Calculated properties

With r2SCAN meta-GGA, we obtain for In2AlN3 (Cmc21) a modulus of rigidity of 76 GPa and a modulus of elasticity of 196 GPa.
Calculations on Cs12PdIr3F28 (Immm) with r2SCAN meta-GGA yield a modulus of rigidity of 9 GPa and a modulus of elasticity of 24 GPa.
With r2SCAN meta-GGA, we obtain for Sr6Co5O15 (R32) a calculated density of 5.49 g/cm3, an energy above the convex hull of competing phases of -1 meV atom⁻¹, a cohesion energy of 5.14 eV per atom and a density of states at the Fermi energy of 0.26 per eV per atom.
With r2SCAN meta-GGA, we obtain for the (11-20) surface of V2Ru3Ge2 (R3m) a surface energy of 2.3 J/m^2.
With r2SCAN meta-GGA, we obtain for PdRh2Se4 (C2/m) a theoretical VBM–CBM gap of 0.0 eV.
Calculations on PbFCl-type BaHCl with r2SCAN meta-GGA yield a ΔE_f of -1.9 eV per atom.
With r²SCAN+rVV10, we obtain for ordered InAs0.25P0.75 (P-43m) a mean atomic volume of 26 Å^3/atom.
Measurements on ZnGa2S4 (I-4) find a density of 3.8 g/cm³ (defect chalcopyrite, structure uncertain). Calculations on defect chalcopyrite ZnGa2S4 (I-4) with r2SCAN meta-GGA yield a calculated density of 3.77 g/cm3, an energy above the convex hull of competing phases of -30 meV atom⁻¹ and a cohesion energy of 3.58 eV per atom.
Calculations on BaMg4Pd2 (P42/mnm) with r2SCAN meta-GGA yield a modulus of rigidity of 24 GPa and a modulus of elasticity of 62 GPa.
Calculations on Bi8In4Nb3TcO28 (P1) with r2SCAN meta-GGA yield a mean atomic volume of 14 Å^3/atom.
Calculations on ScNiZn (Pnma) with r2SCAN meta-GGA yield a modulus of rigidity of 34 GPa and a modulus of elasticity of 92 GPa.
Calculations on Pb16Tm7LuSb8O48 (C2) with r²SCANh (remark: 4f levels left out) yield a theoretical energy gap including spin-orbit interaction of 3.75 eV.
Calculations on the (211) La2Ni2In surface (P4/mbm) (spin polarization neglected) with r2SCAN meta-GGA yield a work function φ of 3.1 eV.
Calculations on the point defect Ru_Ta in ferroelectric LiTaO3 (R3c) with r²SCAN, against HSE06's band edges yield a donor energy level below the bottom of the conduction band of 3.80 eV, an acceptor ionisation energy (E_A − E_V) of 3.11 eV and a trap depth of the deepest defect level, relative to the nearest band edge of 2.27 eV.
With r2SCAN meta-GGA, we obtain for the (001) Fe2GeO5 surface (P-1) a VBM depth below vacuum of 6.5 eV.
With the study of adsorption in BEEF-vdW (on RPBE's structures), we obtain for the (110) surface of HfTi2Ge (P42/n) (slab: large) a BEEF-vdW ensemble spread of the H* binding energy of 0.10 eV.